First-principles data

Crystal; Symmetry; Functional; Softest optical mode frequency at q = 0 (negative if unstable) [cm^-1]
BeSnP2; No. 122; DFT (PBEsol); 97.71